Calculations on MoO2F2 on Mo(111) with rev-vdW-DF2 (remark: this method missed its lab check) yield an adsorption energy (negative if bound) of -5.49 eV and a formation energy (against Mo(s), HF(g), H2O(g) and H2(g)) of -5.92 eV.
Calculations on atomic Cl adsorbed on Al/Ni-terminated NiAl(110) precovered with 10.7 O per nm² (0.94 nm² cell) with r2SCAN+rVV10//rev-vdW-DF2 (remark: the same calculation in rev-vdW-DF2 missed its lab check on clean surfaces; the surface itself rearranges) yield an adsorption energy (negative if bound) of -3.60 eV and a change in adsorption energy from the clean surface (positive if weaker) of -0.15 eV.